| Formula | Space group | Case | Method | Result |
|---|---|---|---|---|
| KB5O7(OH)2·H2O | P2_1/c, No. 14 | (001) surface plane, H-terminated, with O (out of B2O), O2H (out of O3H), a half layer of O, O (out of O3H), B, B (out of BO), 2 B and O beneath | r2SCAN+rVV10 | outward relaxation of surface H atoms relative to the slab center -0.09 Å |
| Ti2Ga3 | P4/m, No. 83 | (100) surface plane, terminated by a half layer of Ga, with Ga and Ti beneath | DFT (r2SCAN) | outward relaxation of surface Ga atoms relative to the slab center -0.02 Å |